Computed values

- ordered LiTa0.5Nb0.5O3 (R3, #146): SevenNet-0 (machine-learned potential) volume 11.0 Å³ per atom